Computed values

crystal & case & method & remark & ΔG$_{ads}$ (harmonic approximation, 200 °C, 10 Pa) [eV] & ΔG$_{ads}$ (harmonic approximation, 300 °C, 10 Pa) [eV] & ΔG$_{ads}$ (harmonic approximation, 400 °C, 10 Pa) [eV] \\
\hline
Al(CH$_3$)Cl$_2$ surface species on a NiAl(100) slab with aluminum termination & - & rev-vdW-DF2 & this method missed its lab check on binding energies & -1.25 & -0.99 & -0.73 \\
Al(hfac)(CH3)2 adsorbed on Al/Cu-terminated η2-CuAl(001) (axes b < c < a) & hfac: hexafluoroacetylacetonate & rev-vdW-DF2 & this method missed its lab check on binding energies & -1.20 & -0.86 & -0.53 \\
Al(hfac)I2 adsorbed on Al/Cu-terminated θ-CuAl2(101) & hfac: hexafluoroacetylacetonate & r2SCAN+rVV10//rev-vdW-DF2 & the same calculation in rev-vdW-DF2 missed its lab check on binding energies; some starts fell apart, so it may be short-lived & -0.61 & -0.30 & 0.00 \\
CH3NC(CH3)NCH2 adsorbed on Al/Ru-terminated RuAl(110) & - & r2SCAN+rVV10//rev-vdW-DF2 & the same calculation in rev-vdW-DF2 missed its lab check on binding energies; the slab's lower magnetic state isn't used & -2.07 & -1.76 & -1.46 \\
NO* on Al-terminated D0₂₃ (tI16) ZrAl$_3$(110) & - & RPBE//rev-vdW-DF2 & the same calculation in rev-vdW-DF2 missed its lab check on binding energies; some starts fell apart, so it may be short-lived & -0.95 & -0.69 & -0.43 \\
SiH$_3$Br/HfSi(210) (Si termination, lattice parameters b < c < a) & - & r2SCAN+rVV10//rev-vdW-DF2 & the same calculation in rev-vdW-DF2 missed its lab check on binding energies; some starts fell apart, so it may be short-lived & -0.61 & -0.36 & -0.11 \\
cyclo[CH(CH3)CH2CH2CH2CH2] adsorbed on Rh(100) & - & rev-vdW-DF2 & this method missed its lab check on binding energies & 0.40 & 0.65 & 0.90 \\
NiCp2 adsorbed on Al-terminated Ni2Al3(10-11) & - & r2SCAN+rVV10//rev-vdW-DF2 & the same calculation in rev-vdW-DF2 missed its lab check on binding energies & -0.20 & 0.09 & 0.37 \\